## Ga₃NP₂ [P6₃mc, No. 186]
r2SCANh results
computed smallest direct gap: 0.198 eV

## MgRh₂Ta [P4/mmm, No. 123]
PET-OMat-S (machine-learned potential) results
volume: 15.9 Å³/atom

## BiOS₂Sc [Ima2, No. 46]
BLYP results
hole mass (harmonic mean over directions): 1.049 m_e

## K2ZnO2 [I4/mmm]
OFR2 results
mean electron effective mass: 0.62 m_e

## ordered Mg₀.₄Cd₀.₂Zn₀.₄Se [R3m, No. 160], +1.5% biaxial strain parallel to (0001)
PET-OMat-S (machine-learned potential) results
volume: 26.7 Å³/atom

## Pb5SSe2Te2 [R3m]
r2SCAN meta-GGA results
computed smallest direct gap: 0.768 eV

## BaLaNbO₆Zn [P1, No. 1]
r2SCAN meta-GGA results
remark: doubtful
mean electron effective mass: 2.17 m_e

## Cu₂InSr₂ [Immm, No. 71]
DFT-LDA results
remark: doubtful: it includes the strain energy of another functional's geometry
formation energy: -0.16 eV/atom

## ordered BaTe₀.₂₅Se₀.₇₅ [R-3m, No. 166]
DFT (PBEsol) results
remark: without LO-TO splitting
highest zone-center phonon frequency: 156 cm-1

## Ag₂Au [Immm, No. 71]
LAK results
density of states within about 0.2 eV of the Fermi level: 0.238 states/eV per atom
mean Fermi velocity: 12.97 10⁵ m/s

## CoNi₂Pd [P4/mmm, No. 123]
r2SCAN meta-GGA results
net magnetic moment: 0.99 μB/atom

## Ga₂InPd₂Sc [P-3m1, No. 164]
r2SCAN+D3(BJ) results
volume: 16.9 Å³/atom

## ordered Hf₀.₇₅Ti₀.₂₅S₂ [R-3m, No. 166]
PET-OMAD-S (machine-learned potential) results
formation energy: -1.53 eV/atom

## BaInGa3 [I-4m2], +1% biaxial strain in the (001) plane
r2SCAN meta-GGA results
strain normal to the (001) plane: -0.796 %

## Cu₃FrS₂ [P-3m1, No. 164]
HSE06 hybrid DFT results
computed smallest direct gap: 2.904 eV

## Co₅Cr [P-62m, No. 189]
PBEsol+SOC results
remark: doubtful
net magnetic moment: 0.59 μB/atom